Simulation summary

orthorhombic TlMnHfF7 (space group #63) | PBE+U | net spin moment 0.5 μB per atom
In5Al3N8 (space group P3m1), -0.8% biaxial strain in the (0001) plane | PET-OMat-S (machine-learned potential) | strain energy E_s 1.532 meV/atom | mean in-plane normal stress in the tension-positive convention -2.266 GPa
Cd5HgS3Se3 (space group Cm) | MACE-MPA-0 (machine-learned potential) (remark: without LO-TO splitting) | highest optical phonon frequency at Γ 258 1/cm
tetragonal TiGe (space group #129) | vdW-DF2 | DOS at the Fermi level 0.618 states/eV per atom | mean magnitude of the group velocity on the Fermi surface 4.415 10⁵ m/s